Calculated properties

- hexagonal NiLaP (#187): DFT-r2SCAN enthalpy of formation -1.3 eV atom⁻¹
- delafossite CuEuO$_{2}$: r²SCAN+U enthalpy of formation -2.2 eV atom⁻¹
- monoclinic K$_{4}$(H$_{6}$TeO$_{6}$)(P$_{4}$O$_{12}$)·2H$_{2}$O (#15): DFT-r2SCAN enthalpy of formation -1.8 eV atom⁻¹
- monoclinic NbZnSr$_{2}$O$_{6}$ (#14): DFT-r2SCAN enthalpy of formation -2.7 eV atom⁻¹
- K3Pm2TbS6 (C2/m): r²SCAN+rVV10 enthalpy of formation -2.2 eV atom⁻¹
- monoclinic FeSrPoO$_{6}$ (#5): r²SCAN+U enthalpy of formation -1.6 eV atom⁻¹
- tetragonal Ru$_{3}$V$_{2}$Sc (#123): DFT-r2SCAN enthalpy of formation -0.4 eV atom⁻¹
- cubic Pt$_{4}$SrSi$_{12}$ (#204): DFT-r2SCAN enthalpy of formation -0.4 eV atom⁻¹
- tetragonal CuIr$_{2}$Ta (#139): DFT-r2SCAN enthalpy of formation -0.5 eV atom⁻¹
- tetragonal AlMg$_{30}$CaO$_{32}$ (#123): DFT-r2SCAN enthalpy of formation -2.9 eV atom⁻¹
- RaPb2P2 (R-3m): r²SCAN+rVV10 enthalpy of formation -0.6 eV atom⁻¹
- rhombohedral Al$_{6}$ZnPdSr$_{2}$ (#148): DFT-r2SCAN enthalpy of formation -0.4 eV atom⁻¹